| Compound | Space group | Method | Remark | Result |
|---|---|---|---|---|
| orthorhombic MgSc₂Se₃ | Immm | r2SCAN | - | R(450 nm) 12 %; R(550 nm) 5 %; R(633 nm) 37 %; R(650 nm) 42 % |
| trigonal Zr₂Ni₃AgAl₂ | P3m1 | r2SCAN | - | Im ε_inter at ħω = 0.5 eV 42; Im ε_inter at ħω = 0.75 eV 37; Im ε_inter at ħω = 1 eV 26; Im ε_inter at ħω = 1.25 eV 17; Im ε_inter at ħω = 1.5 eV 14; Im ε_inter at ħω = 2 eV 17 |
| orthorhombic V₃Zn | Cmmm | r2SCAN | - | electric field gradient V_zz at Zn -5.25 ×10²¹ V/m²; asymmetry parameter of the electric field gradient at Zn 0.62; Zn quadrupolar coupling constant C_Q (absolute value) 15.5 MHz; highest nuclear quadrupole resonance frequency of zinc 4.37 MHz |
| orthorhombic LaPd₂Al₁₀ | Fmmm | r2SCAN | - | DOS(E_F) 0.36 per eV per atom |
| monoclinic NaCuSnS₃ | P2₁/m | r2SCAN | - | mean Bader effective charge Q_B of Na 0.87 e; mean Bader effective charge Q_B of Cu 0.50 e; mean Bader effective charge Q_B of Sn 1.64 e; mean Bader effective charge Q_B of S -1.00 e |
| orthorhombic Ca₆AuZn₅ | Cmmm | r2SCAN | - | lightness in the CIE L*a*b* color space 76; colour parameter a* 1; CIELAB b* -1; C* (CIELAB color) 1 |
| tetragonal Ca₂Pd₃AgSb₄ | P4̄m2 | r2SCAN | metallic, and in good metals electrons carry most of the heat | Pugh ratio (K/G) 4.96; longitudinal speed of sound 3.76 km/s; shear-wave speed c_s 1.50 km/s; Debye sound velocity v_D 1.70 km/s; Debye temperature (Θ_D) 178 K; κ_ph,min 0.46 W/m·K |
| orthorhombic Gd₃NbO₇ | Pnma | r2SCAN | - | b-axis hole effective mass 1.3 m_0; hole effective mass along c 4.9 m_0; hole effective mass along the a axis 6.3 m_0 |
| monoclinic Cm₄TiO₄Se₄ | C2/m | HSE06 | - | calculated smallest direct gap 1.32 eV; calculated band gap with SOC 1.18 eV |
| monoclinic Tb₂NiMnO₆ | P2₁/c | r²SCAN+U | - | electric field gradient V_zz at Ni -1.60 ×10²¹ V/m²; asymmetry parameter of the electric field gradient at Ni 0.60; Ni quadrupolar coupling constant C_Q (absolute value) 6.28 MHz; highest nuclear quadrupole resonance frequency of nickel 3.32 MHz; electric field gradient V_zz at Mn 1.24 ×10²¹ V/m²; asymmetry parameter of the electric field gradient at Mn 0.51 |
| orthorhombic Ba₂PdS₃ | Immm | r²SCAN+rVV10 | - | real dielectric function ε_1(633 nm) 5.7; absorptive part ε_2 of the complex permittivity for 633 nm light 1.7 |
| monoclinic La₃Al₂Ge₂ | C2/m | r2SCAN | - | partial DOS of La 5d states at E_F per eV and La atom 0.74; partial DOS of La 4f states at E_F per eV and La atom 0.069; partial DOS of Al 3p states at E_F per eV and Al atom 0.25; partial DOS of Ge 4s states at E_F per eV and Ge atom 0.006; partial DOS of Ge 4p states at E_F per eV and Ge atom 0.22 |